Ca1 O6 Rh2 (space group P-31m), neutral Rh-site vacancy, 27-atom supercell, elemental reference states | DFT-PBEsol (remark: doubtful) | formation energy E_f 5.98 eV
Hf1 Ru3 Sc2 (space group P-3m1), neutral Ru-site vacancy (next to 3 Hf and 5 Sc), 36-atom supercell, elemental reference states | PET-MAD-S 1.6 (machine-learned potential) | formation energy E_f 1.46 eV
Hf3Zr3C4N2 (space group P-3m1), neutral C-on-N antisite, 36-atom cell, from the pure elements | DFT-PBEsol | formation energy E_f 2.02 eV
Al3 Cu2 Hf3 Rh1 (space group P31m), neutral Rh antisite on the Al site, 54-atom supercell, elemental reference states | hybrid DFT (HSE06) (remark: doubtful: it includes the strain energy of another functional's geometry) | formation energy E_f 0.73 eV